{"compound": "SrPbMgMoO6", "space_group": "No. 82", "method": "r²SCAN+rVV10", "remark": "doubtful: the cell and its end members may not have kept one structure", "energy of mixing ΔE_mix (reference states: Sr2MgMoO6 and Pb2MgMoO6, both in space group I4/m) [meV atom⁻¹]": -0.899}